We ran optB88-vdW on low-temperature phase BiMn and found that its D(E) averaged from about 0.2 eV below to about 0.2 eV above E_F is 0.488 states/eV per atom, its ⟨v_F⟩ is 5.643 10⁵ m/s, its spin polarization P close to the Fermi level is 4.52 % and its largest local spin magnetic moment μ_spin is 3.422 μ_B. In the lab, it shows an ordered moment of 4 μB (low-temperature phase, NiAs type, for Mn, 10 K, neutron diffraction).
We ran GGA-PBE on LaBe (Pm-3m) and found that its D(E) averaged from about 0.2 eV below to about 0.2 eV above E_F is 0.854 states/eV per atom and its ⟨v_F⟩ is 4.818 10⁵ m/s.
When TaZrC2 (R-3m) ([1-100], [0001] shear strain component = +1.5%) is calculated with DFT-LDA, the D(E) averaged from about 0.2 eV below to about 0.2 eV above E_F is 0.283 states/eV per atom, the ⟨v_F⟩ is 7.158 10⁵ m/s, the strain energy is 2.076 meV/atom and the shear stress is 3.744 GPa.
We ran r²SCAN on MoN (P63/mmc) (biaxial ε_∥ = -1.5%, (0001) plane) and found that its D(E) averaged from about 0.2 eV below to about 0.2 eV above E_F is 0.362 states/eV per atom.
When SnAuLi2 (F-43m) (biaxial ε_∥ = +1.2%, (111) plane) is calculated with revTPSS, the D(E) averaged from about 0.2 eV below to about 0.2 eV above E_F is 0.255 states/eV per atom and the ⟨v_F⟩ is 10.50 10⁵ m/s.
We ran DFT-LDA on MgGeO3 (R3m) (remark: doubtful) and found that its D(E) averaged from about 0.2 eV below to about 0.2 eV above E_F is 0.055 states/eV per atom.
When Ir5Ce (P6/mmm) (at 20 gigapascals) is calculated with r²SCAN, the D(E) averaged from about 0.2 eV below to about 0.2 eV above E_F is 1.031 states/eV per atom.
We ran WC on InLi3 (Fm-3m) (lattice parameters set to Li3Cd values) and found that its D(E) averaged from about 0.2 eV below to about 0.2 eV above E_F is 0.392 states/eV per atom and its ⟨v_F⟩ is 8.546 10⁵ m/s.